{"formula": "Ba2 O6 Re1 Ti1", "sg": "Fm-3m", "xc": "r2SCAN+U", "saturation magnetic polarisation Js [T]": 0.00, "absolute value of the spin polarization at EF [%]": 0.0, "magnetic energy difference ΔE = E_other − EFM (lowest-energy other order) [meV per magnetic atom]": -168.7}
{"formula": "I2 K4 P2 Pd1", "sg": "Cmcm", "xc": "r2SCAN+rVV10", "net magnetization [μ_B/atom]": 0.00}
{"formula": "Ce1 Cr1 O6 Os1", "sg": "P312", "xc": "r2SCAN+U", "net magnetization [μ_B/atom]": 0.00}
{"formula": "TlCoF6", "sg": "I4/m", "xc": "r2SCAN+U", "formation energy [eV atom⁻¹]": -2.03}
{"formula": "Fe3 Li2 Ni9 P3 Si4", "sg": "P-6", "xc": "r²SCAN", "ρ_calc [g/cc]": 6.09, "cohesive energy of the solid [eV atom⁻¹]": 4.70, "density of states at the Fermi level [per eV per atom]": 0.433}
{"formula": "Ni1 Sb2 Yb1", "sg": "P4/nmm", "xc": "PBE", "cell volume per atom [A^3/atom]": 22.5}
{"formula": "Fe3 O12 Sm4 Ti1", "sg": "P-1", "xc": "r2SCAN+U", "remark": "4f moments left out", "site magnetic moment (max.) [μB]": 3.96, "saturation magnetic polarisation Js [T]": 0.20, "magnetic energy difference ΔE = E_other − EFM (lowest-energy other order) [meV per magnetic atom]": -129}
{"formula": "Gd1 Pd1 Pt4", "sg": "F-43m", "xc": "r²SCAN", "formation energy [eV atom⁻¹]": -0.74}
{"formula": "Pb2 Sb2 Te3 Tl2", "sg": "R-3m", "case": "spin-unpolarized", "xc": "r2SCAN+rVV10", "cell volume per atom [A^3/atom]": 34.7}
{"formula": "B4 Ir3 Lu2 Os1", "sg": "C2", "xc": "r²SCAN", "bulk modulus B [GPa]": 206}
{"formula": "FrCs2AgAt4", "sg": "I-42m", "xc": "the RPA on the volume (on PBEsol's orbitals)", "RPA equilibrium volume [A^3/atom]": 47.97}
{"formula": "ordered Mg0.625Hg0.375", "sg": "P63/mcm", "xc": "r²SCAN", "net magnetization [μ_B/atom]": 0.00}
{"formula": "Ba2 C1 Cl2 N2", "sg": "C2/m", "xc": "r2SCAN+rVV10", "formation energy [eV atom⁻¹]": -1.88}
{"formula": "F2 Mn1 O1", "sg": "P4/mbm", "xc": "r2SCAN+U", "cell volume per atom [A^3/atom]": 12.8}
{"formula": "B1 Be1 Li1 O3", "sg": "C2221", "xc": "r²SCAN", "ρ_calc [g/cc]": 2.97, "E_hull (compound itself excluded from the hull) [meV atom⁻¹]": 57, "cohesive energy of the solid [eV atom⁻¹]": 5.99}
{"formula": "Cl12 Fe4 Rb3", "sg": "R-3", "xc": "r2SCAN+U+rVV10", "ρ_calc [g/cc]": 3.17, "E_hull (compound itself excluded from the hull) [meV atom⁻¹]": 47}
{"formula": "Al1 Cr1 S4 V1", "sg": "Imma", "xc": "r²SCAN", "formation energy [eV atom⁻¹]": -1.21}
{"formula": "Co2 Nb1 Sb2 V1", "sg": "I-42d", "xc": "PBE", "site magnetic moment (max.) [μB]": 1.73, "saturation magnetic polarisation Js [T]": 0.22, "absolute value of the spin polarization at EF [%]": 100, "magnetic energy difference ΔE = E_other − EFM (lowest-energy other order) [meV per magnetic atom]": 48}
{"formula": "tin monophosphide (SnP)", "sg": "P63/mmc", "case": "compare: mixture", "xc": "PBE", "V_atom (PBE) [A^3/atom]": 29.61, "ΔEf (PBE) [eV atom⁻¹]": 0.040}
{"formula": "celestite (strontium sulfate)", "xc": "evGW0 from r2SCAN", "smallest direct gap from eigenvalue self-consistent GW0 [eV]": 10.08}
{"formula": "F6 Li1 Rb2 Y1", "sg": "Fm-3m", "xc": "r²SCAN", "formation energy [eV atom⁻¹]": -3.61}
{"formula": "double perovskite La2MgSnO6", "xc": "r²SCAN", "ρ_calc [g/cc]": 6.61, "E_hull (compound itself excluded from the hull) [meV atom⁻¹]": -13, "cohesive energy of the solid [eV atom⁻¹]": 6.06}
{"formula": "RbBeNbO4", "sg": "P63", "xc": "r²SCAN", "cell volume per atom [A^3/atom]": 16.3}
{"formula": "magnesium heptaboride (MgB7)", "sg": "Imma", "xc": "r²SCAN", "formation energy [eV atom⁻¹]": -0.16}